Calculated properties

| formula | symmetry | case | functional | remark | result | expt. |
|---|---|---|---|---|---|---|
| Sr2PbO4-type Cd2O4Sn | - | strained +3.6% in shear between [001] and [010] | B1WC | - | computed lowest direct bandgap 1.891 eV | - |
| PbSSeSn | R3m | under 2 GPa | r2SCAN | doubtful: the gap is so narrow that the bands may be crossed or inverted | computed lowest direct bandgap 0.100 eV | - |
| CsF6Ge2Rb | Pm | - | HSE06 | - | computed lowest direct bandgap 4.998 eV | - |
| Ga5Al3P8 | P3m1 | on the lattice of Ga5Al3As8 | EV93 | - | computed lowest direct bandgap 1.629 eV | - |
| Al3As2Ga2P3 | Imm2 | under 2 GPa | RS-DDH | - | computed lowest direct bandgap 2.203 eV | - |
| O2TeY2 | I4/mmm | -0.8% biaxial strain parallel to (110) | HSE06 | - | computed lowest direct bandgap 3.097 eV | - |
| O6Ti2Zr | Cm | - | r²SCAN+D3(BJ) | - | computed lowest direct bandgap 3.449 eV | - |
| AuP3Si2 | Imm2 | - | r²SCANh+SOC | - | computed lowest direct bandgap 0.340 eV | - |
| TiRuCoGa | F-43m | at 4 GPa | HSE06 | doubtful | computed lowest direct bandgap 0.457 eV | - |
| GaInNa2Te4 | I-42m | - | HISS | - | computed lowest direct bandgap 1.686 eV; hole eff. mass (directional harmonic avg.) 0.884 m₀ | - |
| O8Rb3Ta | I-42m | - | PBE0@PBE | - | computed lowest direct bandgap 6.544 eV | - |
| Al2AsIn2Sb3 | Pmm2 | cell parameters taken from In2Ga2AsSb3 | GW (G₀W₀@PBEsol) | - | computed lowest direct bandgap 0.840 eV | - |
| Al2CO | R-3m | +0.75% biaxial strain in the (10-10) plane | evGW0@PBEsol | - | computed lowest direct bandgap 1.899 eV | - |
| R-Nb2O5 | C2/m | - | HSE06 | - | computed lowest direct bandgap 4.392 eV | Nb2O5 (orthorhombic, Pbam): band gap 3.5 eV |
| AlGaN3Sc | P3m1 | -1.5% biaxial strain parallel to (0001) | HSE06 | - | computed lowest direct bandgap 3.103 eV | - |
| Ge5Si | I-4m2 | +1.6% biaxial strain in the (001) plane | GFN1-xTB (tight binding) | - | computed lowest direct bandgap 0.150 eV | - |
| AlInN2 | R3m | (10-10)-plane biaxial strain: +3%, cell clamped out of plane | HSE06 | - | computed lowest direct bandgap 1.560 eV | Al0.5In0.5N (alloy, wurtzite, P63mc): optical gap 2.56 eV (film, sputtered on sapphire, degenerate n-type 10^20-10^21 cm-3, Burstein-Moss shifted) |
| B2O6PtSr | R-3 | under 2 GPa | revPBE0 | - | computed lowest direct bandgap 5.037 eV | - |
| Mg2NbO6Sc | C2/m | - | HSE06 | - | computed lowest direct bandgap 4.138 eV | - |
| Ga3In3N8Sc2 | P3m1 | - | BLYP | - | computed lowest direct bandgap 0.676 eV | - |
| As4Se3Te3 | Cm | -3% biaxial strain in the (100) plane, other dimensions held | rVV10 | - | computed lowest direct bandgap 0.244 eV | - |
| AgAlCd2Te4 | I-42m | +1.5% biaxial strain parallel to (001) | HSE06 | - | computed lowest direct bandgap 1.702 eV; strain energy 1.983 meV per atom; mean in-plane stress σ∥ (positive = tensile) 0.632 GPa | - |
| Al3As2InSb2 | R3m | - | TASK | - | computed lowest direct bandgap 1.445 eV | - |
| AsMgPSi | I212121 | - | BEEF-vdW | - | computed lowest direct bandgap 1.484 eV | - |